Calculated properties

* vacancy-compensated Pbcn-HfO2 containing 6.25 at.% Al and 3.12 at.% Si on a cation basis with 1.56% of its O sites empty, stress-free, one quasi-random Hf29Al2SiO63 cell: r2SCAN+rVV10 (remark: not checked against measurements) energy relative to the polar Pca21 phase 49.7 meV per formula unit
* HF/a-SiO2 (2.1 OSiMe3 nm⁻², 2.1 OH nm⁻²), coverage 0.69 per nm², intact: r2SCAN+rVV10 (remark: distant slab atoms move, so it may depend on the cell's size; one small patch, and a learned potential made the glass; the surface is metastable, as it has a lower form) deformation energy of the surface 0.19 eV, deformation energy of the adsorbate 0.05 eV, interaction energy of the deformed adsorbate and surface -0.82 eV, nonlocal dispersion term of the adsorption energy -0.06 eV, zero-point energy change on adsorption 0.08 eV, highest harmonic wavenumber of the adsorbate 3214 cm-1